First-principles data

Within HSE06 ΔSCF on r2SCAN+rVV10 geometries, an O atom (in Cl2MoO2; bonded to Mo) of reacted MoO2Cl2 (turned into Cl3MoO2 (with Cl from the slab, on Si)) on Si$_{0.5}$Ge$_{0.5}$(100)-(2×1) with the dangling bond of every dimer atom saturated by one Cl (adsorbed at a surface density of 0.82 × 10¹⁴ per cm²) (remark: its lab check passed, but had no case like this; one random arrangement of the alloy; other products may be lower; less sure, as electrons probably drifted into a level that the hole pulls down) is found to have an O 1s BE (vs. E$_{vac}$ of the adsorbate-free surface, one-point calibration to experiment) of 537.08 eV.